Calculated properties

1. K3In2Sb3 [Cmcm]: r2SCAN+rVV10 average Bader charge of K 0.76 e, average Bader charge of In 0.33 e, average Bader charge of Sb -0.98 e
2. Hf3N2 [R-3c, #167]: DFT-r2SCAN absorptive part of the interband relative permittivity at 0.5 eV 59, absorptive part of the interband relative permittivity at 0.75 eV 40, absorptive part of the interband relative permittivity at 1 eV 28, absorptive part of the interband relative permittivity at 1.25 eV 23, absorptive part of the interband relative permittivity at 1.5 eV 19, absorptive part of the interband relative permittivity at 2 eV 12
3. La3Sb2Se [Immm, #71]: r2SCAN+rVV10 5d-projected local density of states at the Fermi level per eV per lanthanum atom 0.50, 4f-projected local density of states at the Fermi level per eV per lanthanum atom 0.086, 5s-projected local density of states at the Fermi level per eV per antimony atom 0.002, 5p-projected local density of states at the Fermi level per eV per antimony atom 0.085, 4p-projected local density of states at the Fermi level per eV per selenium atom 0.041
4. Ag3CuF6 [R-3]: DFT-r2SCAN (remark: elastically unstable) ρ 5.75 g/cm³
5. AgMg3Se4 [Pm-3m]: DFT-r2SCAN 4d-projected local density of states at the Fermi level per eV per silver atom 0.24, 4p-projected local density of states at the Fermi level per eV per selenium atom 0.24
6. N2O [Pnma]: r2SCAN+rVV10 shifted to the HSE06 gap calculated excess of the optical onset over the energy gap 0.15 eV, lowest photon energy with direct absorption coefficient α_dir ≥ 10 μm⁻¹ 7.75 eV, α_direct at λ = 589 nm 0.00 per μm, limiting efficiency of a 0.5-micrometre-thick solar cell based on the direct absorption spectrum 0.0 %
7. Cu2Si [Cmcm, #63]: DFT-r2SCAN average volume per atom 11.9 Å3/atom
8. Sn4GaNi3La2 [P-4m2, #115]: DFT-r2SCAN principal EFG component Vzz at the La site 4.74 ×10²¹ V/m², quadrupole asymmetry parameter for lanthanum 0.95, magnitude of CQ(La) 23.6 MHz, position of the highest-frequency peak in the lanthanum NQR spectrum 4.57 MHz, principal EFG component Vzz at the Ga site -5.33 ×10²¹ V/m², quadrupole asymmetry parameter for gallium 0.00